Simulation summary

Q: What does PBEsol give for Si: the Si(001) surface with 1 Ge and 2 Si added, structure 0740a4?
A: The energy from the start is -0.55 eV.

Task: estimate the r²SCAN result for HfO2: monoclinic HfO2 with 1 Cu, 1 F and 1 H added, and 1 O removed, in charge state +1, structure 0a8687.
Answer: energy from the start -1.33 eV